First-principles data

Task: estimate the LDA result for TiCo2Si [Fm-3m].
Answer: mean density of states in a window of roughly ±0.2 eV centred on E$_F$ 0.593 states/eV per atom, mean Fermi speed 2.223 10⁵ m/s, spin polarization near the Fermi level 2.30 % and highest spin magnetic moment among all atomic sites 0.870 Bohr magnetons

Q: What does HSE06 give for Ga$_3$InP$_4$ [P3m1]?
A: The calculated E$_{gap}$ is 1.68 eV.